Simulation summary

crystal  case  theory  remark  result
the aqueous cleavage of the Si-O bond of Si(OSiH3)(OH)2-OSiH3 (a cluster model of SiO2) by H2SO4  3 further explicit waters, etchant at 1 mol/L, its parts already together, associative path  PBE0-D3(BJ)/SMD//B3LYP-D4  this method missed its lab check  largest free energy barrier at 25 °C measured from the reactants or any preceding minimum 72.8 kJ mol⁻¹; log10 k (Eyring, per bond, k in s⁻¹, 25 °C, 1 M preassociated etchant) 0.0
Ge-H cleavage reaction between the OH⁻ anion and SiGe in aqueous media (cluster model: Ge(SiH3)2(OH)-H)  plus 3 explicit H2O, etchant conc. 1 M, proceeding associatively  r2SCAN-D4/SMD//B3LYP-D4  this method missed its lab check; rough, as its top isn't a saddle; ωB97M-V's barriers for Ge and SiGe are far above those from measured etch rates  largest free energy barrier at 25 °C measured from the reactants or any preceding minimum 93.9 kJ mol⁻¹; log10(k_Eyring/s⁻¹) per bond at 25 °C with 1 mol/L etchant -3.7
cleavage of the Si-N bond in Si(NH2)F2-N(SiH3)2 (a Si3N4 model cluster) by aqueous F⁻  explicit solvation by 3 further H2O, 1 mol dm⁻³ etchant, associative mechanism as an alternative to the lowest route found  DLPNO-CCSD(T)/CBS//B3LYP-D4 plus ωB97M-V/SMD solvation  this method missed its lab check; ωB97M-V's Si-N barriers are far below those from measured etch rates  largest free energy barrier at 25 °C measured from the reactants or any preceding minimum 76.4 kJ mol⁻¹
aqueous cleavage of the Si-H bond of Si(OSiH3)2(SiH3)-H (a cluster model of silicon's native oxide) by F⁻  plus 3 explicit H2O, etchant conc. 1 M, proceeding associatively  ωB97M-V/C-PCM//B3LYP-D4  this method missed its lab check  largest free energy barrier at 25 °C measured from the reactants or any preceding minimum 73.3 kJ mol⁻¹; log10(k_Eyring/s⁻¹) per bond at 25 °C with 1 mol/L etchant -0.1